Computed values

## hexagonal YBaGe₄N₇ in P6₃mc, hexagonal
DFT (r2SCAN) results
shear modulus: 92.3 GPa
E: 232 GPa
Poisson ratio (ν): 0.25
crystal density: 5.80 g/cm3
bulk modulus −V(∂P/∂V): 157 GPa
universal anisotropy: 0.01

## BaSrYWO6 in P-1
r²SCAN+U results
shear modulus: 65.3 GPa
E: 170 GPa
Poisson ratio (ν): 0.30
crystal density: 6.80 g/cm3
bulk modulus −V(∂P/∂V): 144 GPa
universal anisotropy: 0.27

## rhombohedral CrInF₆ in R3̄, rhombohedral
r²SCAN+U results
shear modulus: 31.7 GPa
E: 70.5 GPa
Poisson ratio (ν): 0.11
crystal density: 4.46 g/cm3
bulk modulus −V(∂P/∂V): 25.2 GPa
universal anisotropy: 3.9

## Sc2SiS in R-3m
DFT (r2SCAN) results
shear modulus: 47.7 GPa
E: 121 GPa
Poisson ratio (ν): 0.26
crystal density: 3.24 g/cm3
bulk modulus −V(∂P/∂V): 85.0 GPa
universal anisotropy: 1.2

## orthorhombic CrW₂ in Cmcm, orthorhombic
DFT (r2SCAN) results
shear modulus: 146 GPa
E: 377 GPa
Poisson ratio (ν): 0.29
crystal density: 16 g/cm3
bulk modulus −V(∂P/∂V): 301 GPa
universal anisotropy: 0.07

## monoclinic NbCeO₄
r²SCAN+U results
shear modulus: 45.8 GPa
E: 122 GPa
Poisson ratio (ν): 0.33
crystal density: 6.01 g/cm3
bulk modulus −V(∂P/∂V): 107 GPa
universal anisotropy: 1.6

## hexagonal InPt₂Mg₄Si in P6̄m2, hexagonal
DFT (r2SCAN) results
shear modulus: 51.2 GPa
E: 131 GPa
Poisson ratio (ν): 0.28
crystal density: 7.15 g/cm3
bulk modulus −V(∂P/∂V): 95.2 GPa
universal anisotropy: 0.45

## NiPt3 in C2/m
DFT (r2SCAN) results
shear modulus: 85.2 GPa
E: 229 GPa
Poisson ratio (ν): 0.34
crystal density: 18.6 g/cm3
bulk modulus −V(∂P/∂V): 243 GPa
universal anisotropy: 0.42

## orthorhombic AlBiSr₂Te₅ in Cmc2₁, orthorhombic
r²SCAN+rVV10 results
shear modulus: 18.3 GPa
E: 46.9 GPa
Poisson ratio (ν): 0.28
crystal density: 5.77 g/cm3
bulk modulus −V(∂P/∂V): 35.3 GPa
universal anisotropy: 0.77

## MnGaCr2Te6 in R3
r²SCAN+rVV10 results
shear modulus: 23.7 GPa
E: 62.6 GPa
Poisson ratio (ν): 0.32
crystal density: 6.34 g/cm3
bulk modulus −V(∂P/∂V): 58.8 GPa
universal anisotropy: 0.11

## triclinic PtIrGe₆S₂ in P1̄, triclinic
DFT (r2SCAN) results
shear modulus: 45.9 GPa
E: 120 GPa
Poisson ratio (ν): 0.31
crystal density: 7.64 g/cm3
bulk modulus −V(∂P/∂V): 102 GPa
universal anisotropy: 0.77

## K2NaGaAs2 in Ibam
r²SCAN+rVV10 results
shear modulus: 15.9 GPa
E: 39.5 GPa
Poisson ratio (ν): 0.25
crystal density: 3.32 g/cm3
bulk modulus −V(∂P/∂V): 25.6 GPa
universal anisotropy: 0.51
observed: density = 3.25 g/cm³ (X-ray density)

## Pd3Cu4Au in P4/mmm
DFT (r2SCAN) results
shear modulus: 42.9 GPa
E: 119 GPa
Poisson ratio (ν): 0.38
crystal density: 11.8 g/cm3
bulk modulus −V(∂P/∂V): 170 GPa
universal anisotropy: 11

## tetragonal Pd₂Si in P4/nmm, tetragonal
DFT (r2SCAN) results
shear modulus: 58.7 GPa
E: 159 GPa
Poisson ratio (ν): 0.35
crystal density: 9.14 g/cm3
bulk modulus −V(∂P/∂V): 175 GPa
universal anisotropy: 1.0
observed: Pd2Si (hexagonal): density = 9.462 g/cm³ (large cell with 96 formula units, X-ray density)

## Rh2IrGa3 in P4/mmm
DFT (r2SCAN) results
shear modulus: 74.6 GPa
E: 201 GPa
Poisson ratio (ν): 0.35
crystal density: 12.3 g/cm3
bulk modulus −V(∂P/∂V): 222 GPa
universal anisotropy: 0.02

## hexagonal AuCaAs in P6₃/mmc, hexagonal
DFT (r2SCAN) results
shear modulus: 32.2 GPa
E: 83.6 GPa
Poisson ratio (ν): 0.30
crystal density: 7.72 g/cm3
bulk modulus −V(∂P/∂V): 62.5 GPa
universal anisotropy: 0.77

## cubic AuTi₃C in Pm3̄m, cubic
DFT (r2SCAN) results
shear modulus: 122 GPa
E: 299 GPa
Poisson ratio (ν): 0.23
crystal density: 8.11 g/cm3
bulk modulus −V(∂P/∂V): 183 GPa
universal anisotropy: 0.19

## spinel Rh₂CoO₄
r²SCAN+U results
shear modulus: 61.4 GPa
E: 167 GPa
Poisson ratio (ν): 0.36
crystal density: 7.04 g/cm3
bulk modulus −V(∂P/∂V): 201 GPa
universal anisotropy: 0.08

## tetragonal Ag₆SiO₈S in I4₁/amd, tetragonal
DFT (r2SCAN) results
shear modulus: 23.3 GPa
E: 64.2 GPa
Poisson ratio (ν): 0.38
crystal density: 6.39 g/cm3
bulk modulus −V(∂P/∂V): 85.4 GPa
universal anisotropy: 0.36

## Cs2V2O6·H2O in Pbcm
DFT (r2SCAN) results
shear modulus: 9.4 GPa
E: 24.8 GPa
Poisson ratio (ν): 0.32
crystal density: 3.41 g/cm3
bulk modulus −V(∂P/∂V): 22.5 GPa
universal anisotropy: 0.57

## V2O3F2 in P-1
r²SCAN+U results
shear modulus: 56.8 GPa
E: 137 GPa
Poisson ratio (ν): 0.20
crystal density: 4.16 g/cm3
bulk modulus −V(∂P/∂V): 62.6 GPa
universal anisotropy: 1.6

## rhombohedral Ga₂Fe₇Y₃ in R3̄m, rhombohedral
DFT (r2SCAN) results
shear modulus: 66.1 GPa
E: 162 GPa
Poisson ratio (ν): 0.23
crystal density: 6.80 g/cm3
bulk modulus −V(∂P/∂V): 98.1 GPa
universal anisotropy: 0.06

## Ba2NiOsO6 in Fm-3m
r²SCAN+U results
shear modulus: 67.2 GPa
E: 175 GPa
Poisson ratio (ν): 0.30
crystal density: 7.88 g/cm3
bulk modulus −V(∂P/∂V): 146 GPa
universal anisotropy: 0.52

## hexagonal Ni₃Ge in P6₃/mmc, hexagonal
DFT (r2SCAN) results
shear modulus: 72.9 GPa
E: 197 GPa
Poisson ratio (ν): 0.35
crystal density: 9.36 g/cm3
bulk modulus −V(∂P/∂V): 215 GPa
universal anisotropy: 0.64

## tetragonal Zn₃YSi in I4mm, tetragonal
DFT (r2SCAN) results
shear modulus: 65.9 GPa
E: 160 GPa
Poisson ratio (ν): 0.22
crystal density: 6.06 g/cm3
bulk modulus −V(∂P/∂V): 94.0 GPa
universal anisotropy: 0.07

## orthorhombic Ca₆CoC₂N₇ in P2₁2₁2, orthorhombic
DFT (r2SCAN) results
shear modulus: 30.4 GPa
E: 78.5 GPa
Poisson ratio (ν): 0.29
crystal density: 2.98 g/cm3
bulk modulus −V(∂P/∂V): 59.6 GPa
universal anisotropy: 1.3

## orthorhombic AgScY₂ in Imm2, orthorhombic
DFT (r2SCAN) results
shear modulus: 30.9 GPa
E: 77.9 GPa
Poisson ratio (ν): 0.26
crystal density: 5.18 g/cm3
bulk modulus −V(∂P/∂V): 54.0 GPa
universal anisotropy: 0.19

## cubic Ag₂Pd₆S in Fm3̄m, cubic
DFT (r2SCAN) results
shear modulus: 23.1 GPa
E: 65.7 GPa
Poisson ratio (ν): 0.42
crystal density: 10.2 g/cm3
bulk modulus −V(∂P/∂V): 145 GPa
universal anisotropy: 0.47

## orthorhombic MnSmCsSe₃ in Cmcm, orthorhombic
r²SCAN+rVV10 results
shear modulus: 17.2 GPa
E: 42.6 GPa
Poisson ratio (ν): 0.24
crystal density: 5.13 g/cm3
bulk modulus −V(∂P/∂V): 25.4 GPa
universal anisotropy: 1.3

## tetragonal Zn₂MgCa₅ in I4/mcm, tetragonal
DFT (r2SCAN) results
shear modulus: 10.2 GPa
E: 27.1 GPa
Poisson ratio (ν): 0.33
crystal density: 2.34 g/cm3
bulk modulus −V(∂P/∂V): 25.8 GPa
universal anisotropy: 1.0

## rhombohedral YCl₂ in R3m, rhombohedral
r²SCAN+rVV10 results
shear modulus: 16.1 GPa
E: 40.4 GPa
Poisson ratio (ν): 0.26
crystal density: 3.48 g/cm3
bulk modulus −V(∂P/∂V): 23.1 GPa
universal anisotropy: 3.1

## trigonal Sn₂Na₂Ge₂O₇ in P3̄, trigonal
DFT (r2SCAN) results
shear modulus: 28.9 GPa
E: 73.1 GPa
Poisson ratio (ν): 0.27
crystal density: 4.62 g/cm3
bulk modulus −V(∂P/∂V): 50.8 GPa
universal anisotropy: 0.98